compound  symmetry  functional  remark  dissociation barrier of adsorbed H2 (RPBE) [eV]  DFT-RPBE transition state energy for dissociative chemisorption of H2 [eV]  RPBE dissociative adsorption energy of H2 (adjacent fragments) [eV]
Rh12Ca2Sb7(10-10)  No. 174  RPBE  on the Rh2Sb side of (10−10), next to Rh  0.10  -0.32  -0.69